V4Mn2C5 (C2/m), (10-1) surface by DFT-r2SCAN -> work function 4.4 eV
LaBi2ScO6 (Pc) by r2SCAN+rVV10 -> density 7.83 g/cm³, energy above competing phases 75 meV/atom, cohesive energy 5.61 eV/atom
IrNi11 (P-62m, hexagonal) by DFT-r2SCAN -> density 10.62 g/cm³, energy above competing phases 42 meV/atom, cohesive energy 4.82 eV/atom, states at Fermi level 1.46 per eV per atom
AuAgO4H4 (P-1, triclinic) by the learned potential PET-MAD, at its own relaxed structure and not DFT's -> volume in a learned potential, at its own relaxed structure 10.16 Å³ per atom, formation energy in a learned potential, at its own relaxed structures -0.674 eV per atom, energy above rivals in a learned potential, at its own relaxed structures 38 meV per atom
Al2Ta2Hf3Si (Cmcm, orthorhombic) by DFT-r2SCAN -> shear modulus 97 GPa, Young's modulus 239 GPa
Sn4GeS10 (R-3m, rhombohedral) by r2SCAN+rVV10 -> shear modulus 12 GPa, Young's modulus 31 GPa
MoHf2O7 (P-1, triclinic) by PET-MAD, harmonic, on a structure that the potential relaxed and DFT didn't -> lowest optical phonon at Γ (negative if imaginary) by a learned potential 12 cm⁻¹, highest phonon at Γ without the LO shift by a learned potential 1022 cm⁻¹, lowest phonon among the waves that double the cell (negative if imaginary) by a learned potential -34 cm⁻¹, most imaginary phonon (negative, or 0 if there is none) by a learned potential -34 cm⁻¹, top of the phonon spectrum by a learned potential 1022 cm⁻¹
Ru2Zn2O5 (Pmn21, orthorhombic) by DFT-r2SCAN -> magnetic moment 0.0 μB per atom
Ga2Co2FeGe (Cmmm, orthorhombic) by revTPSS (remark: the magnetic order is undecided) -> magnetic moment 0.5 μB per atom
Mn2TiZr (Fm-3m, cubic) by DFT-r2SCAN -> formation energy 0.0 eV per atom
Tl6Se2S(11-22) surface (P31m, trigonal) by r2SCAN+rVV10 -> surface energy 0.4 J/m²
WIn3N5 (Pnma, orthorhombic) by DFT-r2SCAN -> density 7.87 g/cm³, energy above competing phases 64 meV/atom, cohesive energy 4.50 eV/atom
ZnBaSbTe4 (P21/c, monoclinic) by DFT-r2SCAN -> calculated band gap 0.8 eV
Zn2AlO2(AsO4) (Aem2) by r2SCAN+rVV10 -> magnetic moment 0.0 μB per atom
Hf2NiO5 (P-1, triclinic) by r2SCAN+U -> magnetic moment 0.0 μB per atom
Zr2BiO2(1 0 2) surface (I4/mmm, tetragonal) by DFT-r2SCAN -> work function 3.6 eV
CrDyGeO5 (Pbam, orthorhombic) by a test of r2SCAN+U's magnetic order (no splitting calculated) -> mean altermagnetic splitting in HSE06 0.000 eV
Rh2Mg3H12 (Pn-3, cubic) by DFT-r2SCAN -> formation energy -0.3 eV per atom
Li2Cr2B4O12H3 (P1, triclinic) by r2SCANh -> calculated least direct gap 1.66 eV, density 3.55 g/cm³, energy above competing phases 77 meV/atom
Mo2SrO4 (P21/m, monoclinic) by DFT-r2SCAN (remark: the magnetic order is undecided) -> largest atomic moment 0.23 μB, magnetisation 0.03 T, size of the spin polarisation at Fermi level 13 %, lead of parallel spins over the best other order -0.1 meV per magnetic atom
rutile NiF2 by r2SCAN+U -> largest atomic moment 1.75 μB, magnetisation 0.00 T, lead of parallel spins over the best other order -20 meV per magnetic atom; vs measured: ordered moment = 2 μB (tetragonal, for Ni, 23 K)
barite-type CrPbO4(2 1 0) surface, NSP calculation by r2SCAN+rVV10 -> ionization energy 7.8 eV
FeCaGe (P4/nmm, tetragonal) by DFT-r2SCAN -> largest atomic moment 2.87 μB, magnetisation 0.00 T, size of the spin polarisation at Fermi level 0.00 %, lead of parallel spins over the best other order -172 meV per magnetic atom
MgZrCu4 (F-43m), (210) surface by DFT-r2SCAN -> surface energy 1.8 J/m²